First-principles data

Task: estimate the rev-vdW-DF2 result for triclinic Bi2C4O6 (No. 2) (treated as non-magnetic).
Answer: calculated density 5.96 g/cc

Task: estimate the DFT-r2SCAN result for tetragonal In2S4Te (No. 87).
Answer: calculated density 4.31 g/cc, signed distance to the hull of all other phases (positive above) 47 meV per atom and cohesive energy per atom 3.20 eV per atom

Task: estimate the DFT-r2SCAN result for orthorhombic strontium cadmium germanide SrCdGe (No. 62).
Answer: calculated density 5.89 g/cc, signed distance to the hull of all other phases (positive above) -36 meV per atom, cohesive energy per atom 2.81 eV per atom and N(E_F) 0.09 per eV per atom

Q: What does r2SCAN+rVV10 give for rhombohedral cesium barium bromide CsBaBr3 (No. 161)?
A: The calculated density is 3.72 g/cc, the signed distance to the hull of all other phases (positive above) is 84 meV per atom and the cohesive energy per atom is 3.75 eV per atom.
When CsBaBr3 (phase not stated) is measured, the density is 3.8 g/cm³ (single crystal, Eu-doped).

Task: estimate the optB86b-vdW result for orthorhombic gold tin telluride AuSnTe (No. 29).
Answer: calculated density 9.36 g/cc, signed distance to the hull of all other phases (positive above) 18 meV per atom and N(E_F) 0.48 per eV per atom

Q: What does r2SCAN+rVV10 give for tetragonal Y-Sc-Zn compound YScZn (No. 129)?
A: The calculated density is 4.76 g/cc, the signed distance to the hull of all other phases (positive above) is 37 meV per atom, the cohesive energy per atom is 3.66 eV per atom and the N(E_F) is 0.75 per eV per atom.

Task: estimate the DFT-r2SCAN result for YAlO3 (Pnma).
Answer: calculated density 5.35 g/cc, signed distance to the hull of all other phases (positive above) -2 meV per atom and cohesive energy per atom 6.88 eV per atom
When it is measured, the density is 5.37 g/cm³ (perovskite, single crystal).

Task: estimate the r2SCAN+rVV10 result for orthorhombic ordered Mg0.8Zn0.2Se (No. 36).
Answer: calculated density 3.66 g/cc, signed distance to the hull of all other phases (positive above) 23 meV per atom and cohesive energy per atom 3.57 eV per atom

Q: What does DFT-r2SCAN give for hexagonal Gd-Ru-Al compound Gd2Ru3Al (No. 194)?
A: The calculated density is 9.80 g/cc, the signed distance to the hull of all other phases (positive above) is -19 meV per atom, the cohesive energy per atom is 5.52 eV per atom and the N(E_F) is 0.60 per eV per atom.

Task: estimate the DFT-r2SCAN result for Ti3Se (Cmcm).
Answer: calculated density 5.67 g/cc, signed distance to the hull of all other phases (positive above) 3 meV per atom, cohesive energy per atom 4.85 eV per atom and N(E_F) 0.66 per eV per atom

Q: What does DFT-r2SCAN give for tetragonal hafnium nitride Hf4N5 (No. 87)?
A: The calculated density is 11.53 g/cc, the signed distance to the hull of all other phases (positive above) is 32 meV per atom, the cohesive energy per atom is 7.34 eV per atom and the N(E_F) is 0.16 per eV per atom.

Task: estimate the DFT-r2SCAN result for monoclinic RbTaO3 (C2/m).
Answer: calculated density 6.26 g/cc and cohesive energy per atom 6.27 eV per atom

Task: estimate the DFT-r2SCAN result for Ir.
Answer: calculated density 22.47 g/cc, signed distance to the hull of all other phases (positive above) 0 meV per atom, cohesive energy per atom 7.12 eV per atom and N(E_F) 0.87 per eV per atom
In the lab, it shows a density of 22420 kg/m³ (at STP) and a cohesive energy of 6.94 eV per atom (fcc).

Q: What does r2SCAN+rVV10 give for trigonal H2HfS (No. 164)?
A: The calculated density is 7.38 g/cc, the signed distance to the hull of all other phases (positive above) is 78 meV per atom and the cohesive energy per atom is 4.56 eV per atom.

Q: What does DFT-r2SCAN give for tetragonal ordered Mg0.5Zn0.5S (No. 115)?
A: The calculated density is 3.03 g/cc, the signed distance to the hull of all other phases (positive above) is 29 meV per atom and the cohesive energy per atom is 3.56 eV per atom.

Q: What does DFT-r2SCAN give for Hf3CAs (Cmcm)?
A: The calculated density is 12.52 g/cc, the signed distance to the hull of all other phases (positive above) is -32 meV per atom, the cohesive energy per atom is 6.94 eV per atom and the N(E_F) is 0.36 per eV per atom.